According to PBEsol ΔSCF on r2SCAN+rVV10 geometries, an F atom (bonded to Hf of the surface) of reacted SF4 (split into F3S (on O) and F (on Hf)) on hydroxylated monoclinic HfO2(-111), with 2.3 terminal OH and 2.3 bridging OH per nm² (coverage 0.76 per nm²) (remark: its lab check passed, but had no case like this; other products may be lower) has a binding energy Eb of the fluorine 1s level with respect to the vacuum level of the surface without adsorbates (calibrated to one measured line) of 688.87 eV.